Rh3Te2 in Cmcm, (021) surface
functional: r²SCAN+rVV10
surface formation energy: 1.19 J m-2

LiAlTiO<sub>4</sub> in Imma
functional: r2SCAN
formation energy from the elements: -3.09 eV per atom

Sc5Bi4Se in I4/mmm
functional: r²SCAN+rVV10
mean atomic volume: 25.5 A^3/atom

RbBiSiS4 in P21/c
functional: r²SCAN+rVV10
mass density: 4.08 g cm⁻³
energy above the convex hull of competing phases: -24 meV/atom
E<sub>coh</sub>: 3.86 eV per atom
expt.: RbBiSiS4 (monoclinic): density = 4.015 g/cm³ (153 K, X-ray density)